Computed values

Calculations on the gas-phase reaction e + CoH2F → CoH2 + F⁺ + 2e with CCSD(T)//ωB97X-D3(BJ) (remark: not checked against measurements; a large triples correction; a ground state's spin is unsure; a species has a lower, rearranged form) yield a thermodynamic energy threshold E_thr at 0 K of 20.92 eV.
With scalar-relativistic CCSD(T), we obtain for a two-atom system of uncharged Mg and Kr in free space (lowest potential curve found, separated-atom asymptote set to zero) (remark: not checked against measurements) a V(r = 1.8 Å) of 5.777 eV, a V(r = 2 Å) of 3.143 eV, a V(r = 2.2 Å) of 1.830 eV, a V(r = 2.4 Å) of 1.132 eV, a V(r = 2.6 Å) of 0.726 eV and a V(r = 2.8 Å) of 0.470 eV.
With HSE06 hybrid DFT, we obtain for an O vacancy (VO) in zirconium silicate (ZrSiO4) (I41/amd, no. 141) (lowest-energy structure taken separately for each charge) (remark: the supercell may bias an open shell's anisotropy; not checked against measurements) a formation energy change ΔE_form at the VBM for defect charge -1 and a -1.5% hydrostatic change in cell volume of -4 meV, a formation energy change ΔE_form at the VBM for defect charge -1 and a +1.5% hydrostatic change in cell volume of -14 meV, a strain-induced shift in formation energy under -2% in-plane biaxial strain on (001), q = -1, E_F = E_VBM of -24 meV, a strain-induced shift in formation energy under +2% in-plane biaxial strain on (001), q = -1, E_F = E_VBM of -73 meV, an E_form(ε = -1%) − E_form(ε = 0), uniaxial σ ∥ [100], q = -1, E_F = E_V, lowest-energy orientation of -31 meV and an E_form(ε = +1%) − E_form(ε = 0), uniaxial σ ∥ [100], q = -1, E_F = E_V, lowest-energy orientation of -39 meV.
Calculations on the reaction Hf(NMe2)4 → Hf(NMe2)3* + NMe2* (Hf(NMe2)4 = tetrakis(dimethylamido)hafnium) at a full inhibitor layer of pivalic acid (bound by tBuCOOH → C5H9O2* + ½ H2; 3.8 per nm²), less one molecule per cell, on pristine Ru(0001) (slab cell with a surface area of 1.57 nm²) with r²SCAN+rVV10 (remark: not checked against measurements; from a constrained structure, not a true saddle; the inhibitors move aside, over an unknown barrier) yield an apparent activation energy relative to the separated reactants of 2.25 eV, an activation barrier relative to the adsorbed state of 3.43 eV and a ΔE_TS = E_TS(with inhibitor) − E_TS(without inhibitor), best site on each surface of 5.44 eV.